[RPBE//rev-vdW-DF2] the reaction AlH(CH3)2* → AlH(CH3)* + CH3* on Al/Sc-terminated Al3Sc(111) precovered with 8.6 Br per nm², 1.16 nm² cell (remark: an adsorbed state may be short-lived; no saddle, and the path may rise further): height of the proposed path's energy maximum above the individually adsorbed products = 0.44 eV
[rev-vdW-DF2] atomic F on the Ni-terminated δ-Ni2Si(100) surface, axis order b < a < c, 1.9 nm⁻² of F, ground-state site: lowest of the three vibrational frequencies of F (host atoms fixed) = 39 cm⁻¹, vibrational wavenumber of F in the frozen host (intermediate mode of three) = 102 cm⁻¹, wavenumber ν̃ of the highest of three localised fluorine vibrations in a static lattice = 555 cm⁻¹
[B3LYP-D4/C-PCM] the third intermediate in the aqueous cleavage of the Ge-Ge bond of Ge(OH)2F-GeH3 (a cluster model of germanium) by OH⁻, 3 further explicit waters, etchant at 1 mol/L, associative path; at this point: with the bond broken and a new group on the center: Ge–Ge_LG distance (LG: leaving group) = 4.469 Å
[rev-vdW-DF2//r2SCAN+rVV10] hydrogen-covered InN(000-1), reaction Al(CH3)3(g) + H* → Al(CH3)2* + CH4(g) (exchange with a surface group; the molecule's C atom bonds to the surface group's H atom, and the rest of the molecule stays on the surface) at a surface N atom, H coverage of 3/4 monolayer, surface supercell of 1.30 nm² (remark: not checked against measurements): E_a (relative to the adsorbed state) = 1.39 eV, apparent barrier referenced to separated reactants = -0.72 eV, ΔE‡_rev (adsorbed products) = 0.57 eV
[DD-PBE0 on HSE06 geometries] wurtzite OZn (P63mc), Na–N complex (Na_Zn–N_O), charge +2, spin 1, about C1 symmetry, nucleus: Zn with 3 O at 1.92 to 1.94 Å and 1 N at 2.10 Å, 2.1 Å from the atom with the most spin: C_Q(⁶⁷Zn) = 34.7 MHz, atomic spin population (Voronoi partitioning) = 0.054 electrons
[DFT-PBEsol] monoclinic ZrO2, space group P21/c, doped with neodymium (6.25% of cation sites) and containing 1.56% compensating oxygen vacancies, epitaxial constraint: polar phase (001), biaxial strain -2%, orientation of lowest energy for this phase, 1 SQS, Zr30Nd2O63 (remark: not checked against measurements): smallest pseudocubic lattice constant = 4.972 Å, intermediate pseudocubic lattice parameter = 5.173 Å, longest edge of the pseudocubic cell = 5.382 Å
[DFT (r2SCAN)] non-crystalline Ga2O3, Ga atom (bonded to 5 O; 3.28 Å from the defect) at an O vacancy holding one H (charge -1; as H on metal; the missing O was bonded to 3 Ga; nearest metals Ga at 1.7 Å, Ga at 1.7 Å, Ga at 2.0 Å, Ga at 3.3 Å and Ga at 3.3 Å) (remark: such values missed their lab check; a learned potential made the glass; metals trap two of the electrons): ⁷¹Ga C_Q = -13.6 MHz, η (EFG) = 0.69
[r2SCAN+rVV10] H-terminated Ge(111) (one H per surface Ge atom), etch step (*Ge)Si(OH)3 + HCl(g) → *GeH + SiCl(OH)3(g) (HCl breaking the last Si-Ge back bond), in-plane cell area of 1.25 nm² (remark: not checked against measurements): E_ads of the reactant (negative if bound) = -0.39 eV, reaction energy from separated reactants to separated products = -0.62 eV, ΔE (separated reactants → adsorbed products) = -0.91 eV, energy required to desorb the volatile reaction product = 0.28 eV
[PBEsol ΔSCF on HSE06 geometries] HfO2 on SiO2/Si(110), O atom (bonded to 3 Hf at 2.01 to 2.21 Å; 2.9 Å from the defect's centre; 2.9 Å into the amorphous HfO2 from the SiO2/HfO2 interface nearest the channel's upper face) at an O vacancy (charge 0; 3.5 Å into the amorphous HfO2 from the SiO2/HfO2 interface nearest the channel's upper face) in a stack (remark: atoms' shifts narrowly missed their lab check; one small model of the interface; includes this model's interface dipole; not converged with the cell's size): O 1s binding energy shift with respect to the average peak position within the amorphous SiO2 on top of the channel without the defect = -1.75 eV, initial-state (ground-state) contribution to the O 1s CLS vs. the mean line in defect-free amorphous SiO2 on the upper face of the channel = -0.36 eV
[G0W0 from r2SCAN + r2SCAN relaxation energies] quartz-type GeO2, Au substitutional on Ge (remark: spin-orbit coupling matters here, and is left out; less sure for a partly filled d or f shell; the host's gap may be too narrow; not converged with the cell's size; not checked against measurements): E(0/1−) - E_VBM = 3.02 eV
[rev-vdW-DF2//r2SCAN+rVV10] clean Ge(001) 2×1, reaction SiH3CH3(g) → SiH2CH3* + H* (dissociative adsorption; SiH2CH3 goes to the Ge atom and H to the B atom) at the two atoms of one dimer (bare Ge and bare B), surface supercell of 2.56 nm² (remark: r2SCAN+rVV10 missed its lab check on barriers; a barrierless path may exist; a higher saddle may lie on the way; a lower path may exist; the saddle covers only a later part of the step; the saddle covers only part of the step; the saddle may be that of another motion): E_a,rev = 1.06 eV
[hybrid DFT (HSE06)] HfZrO4 (Pc), Y on Hf's site next to interstitial H, polar orthorhombic phase, Hf and Zr in alternate (001) planes, charge -1, spin 1/2, about C1 symmetry, nucleus: O with 1 H at 1.02 Å, 1 Hf at 2.11 Å, 1 Zr at 2.24 Å and 1 Y at 2.38 Å, 3.44 Å from the atom with the most spin (remark: this charge is never the stable one): isotropic ¹⁷O HFCC = -86.3 MHz, electron–nuclear dipolar coupling constant T for ¹⁷O (A∥ = A_iso + 2T) = -11.4 MHz, eQV_zz/h at the ¹⁷O nucleus = -6.21 MHz, quadrupole asymmetry parameter = 0.43, atomic spin population (Voronoi partitioning) = 0.071 electrons, s-projected spin magnetization within the atom's PAW sphere = 0.009 electrons
[HISS] undercoordinated C site (three Si neighbors, one dangling bond) to which F has been added near the boundary between SiO2 and the polar planes of 4H-SiC (model 3), depth 0.9 Å in the 4H-SiC, SiO2 on C-face (000-1), interface 2 (remark: one site in one model; the site was built around H, so may be tight; a lower structure may be missing; not checked against measurements): F binding energy at fixed charge state q = 0 (free-atom reference, positive = bound) = 3.42 eV, fluorine binding energy referenced to the isolated atom (ε_F = E_VBM of 4H-SiC, positive if favorable) = 3.42 eV, F removal energy referenced to the free atom at E_F = (E_c + E_v)/2 of 4H-SiC (positive if bound) = 3.42 eV, E_b vs. free F atom (E_F = E_c of 4H-SiC, > 0 if bound) = 2.11 eV
[PBEsol at r2SCAN's lattice] CuAu-I ordered In0.5Ga0.5As (P-4m2), H–vacancy complex (H_i–V_In), In and Ga in alternate (001) planes (the real alloy is mostly random), charge -1, Cs symmetry, local vibrational mode: the 2nd highest of 3, a bend or wag of H across its bond to As: harmonic mode frequency ω (64-site supercell, Brillouin zone sampled at one point) = 599 cm⁻¹
[DFT (r2SCAN)] amorphous In-Ga-Zn oxide (In:Ga:Zn = 1:1:4), Zn atom (bonded to 4 O at 1.90 to 2.15 Å), defect-free, quenched sample 6 (remark: such values missed their lab check; a learned potential made the glass): ⁶⁷Zn NMR quadrupolar coupling parameter C_Q = -30.1 MHz, η (EFG) = 0.76
[rev-vdW-DF2//r2SCAN+rVV10] low-cristobalite SiO2(101) carrying 4.9 single (Q³) SiOH groups per 100 Å², reaction O-Ta(NMe2)3(OH)* + H2O → O-Ta(NMe2)2(OH)2* + HNMe2 (co-reactant's ligand exchange; following O-H* + Ta(NMe2)5 → O-Ta(NMe2)4* + HNMe2 and then O-Ta(NMe2)4* + H2O → O-Ta(NMe2)3(OH)* + HNMe2; the grafted Ta is bonded to one O of the surface), simulation cell of area 1.63 nm² (remark: not checked against measurements): E_ads before reaction (negative = bound) = -0.97 eV, reaction energy from separated reactants to separated products = -0.48 eV, energy of the adsorbed products relative to the separated reactants, prior to desorption = -1.47 eV, energy change on desorption of the product molecule (adsorbed → gas) = 0.99 eV
[DFT (r2SCAN)] amorphous In-Zn oxide (In:Zn = 5:1), O atom (bonded to 3 In; 3.39 Å from the defect) at an O vacancy (charge +2; the missing O was bonded to 1 In and 2 Zn; nearest metals Zn at 2.0 Å, Zn at 2.1 Å, In at 2.3 Å, Zn at 3.2 Å and In at 3.6 Å) (remark: such values missed their lab check; a learned potential made the glass): ¹⁷O quadrupole coupling C_Q (eQV_zz/h) = 4.60 MHz, η (EFG) = 0.35
[r2SCAN+rVV10] adsorbed Fe monomer on clean W2N(001) in the tetragonal β-Mo2N-type phase (remark: this method missed its lab check on barriers; the adatom is only metastable, as it can enter the surface; the adatom is metastable, as it's lower once it enters or rearranges the surface; the slab's magnetism may be an artefact; the surface is metastable, as it has a lower form): lowest hopping diffusion barrier = 1.049 eV
[PBEsol ΔSCF on r2SCAN+rVV10 geometries] Ir(111)-(2×2)-O (θ = 1/4, fcc sites), N atom (in C3H9AlN; bonded to 3 C and Al) of reacted AlH3(NMe3) (split into C3H11AlN (on Ir and O) and H (on Ir)), θ = 0.98 nm⁻² (remark: not checked against measurements; other products may be lower; the hole is probably overscreened in this small cell): core-level N 1s binding-energy shift (relative to N bonded to 3 C and Al in gaseous AlH3(NMe3), after adding the adsorbate-free surface's work function) = 0.72 eV
[DFT (r2SCAN)] zinc-blende InP, P on the In site, charge 0, C3v symmetry, local vibrational mode: the 3rd highest of 6, mostly of atoms other than the defect's P, in a phonon gap: maximum single-atom fractional contribution to the kinetic energy of the mode among the 3 phosphorus atoms 2.26 Å from the defect's phosphorus atom = 0.43, 2nd largest fractional contribution to the kinetic energy of the mode among the 3 phosphorus atoms 2.26 Å from the defect's phosphorus atom = 0.23, mode kinetic energy fraction on the 3rd largest contributor of the 3 P neighbours 2.26 Å from the defect's P = 0.21
[DFT (r2SCAN)] amorphous In-Ga oxide (In:Ga = 1:2), O atom (bonded to 3 Ga at 1.81 to 1.91 Å), defect-free, quenched sample 7 (remark: such values missed their lab check; a learned potential made the glass): ¹⁷O quadrupole coupling C_Q (eQV_zz/h) = 4.74 MHz, η (EFG) = 0.83
[PBEsol at r2SCAN's lattice] hexagonal La2O3, O–H complex (O_i–H_i), charge +1, at a 6-fold site of O, C1 symmetry, local vibrational mode: the 2nd highest of 4, a bend or wag of H across its bond to O: harmonic wavenumber = 1132 cm⁻¹
[rev-vdW-DF2] β-Si3N4(0001) with 6.0 OH and 6.0 NH per nm², band of the antisymmetric Si-N stretch of NH bonded to two Si (mixed with the bend of OH bonded to Si; one mode per cell) at the reacting site after the step O-H* + HfCl4 → O-HfCl3* + HCl, 1.5 nm² cell (remark: the product may have lower forms): mean bond length ⟨r⟩ of the stretching bonds = 1.708 Å
[DFT (r2SCAN)] diffusion of the pair of substitutional B and a vacancy on Si sites in bulk tetragonal MoSi2 (remark: this method missed its lab check): diffusion barrier = 0.61 eV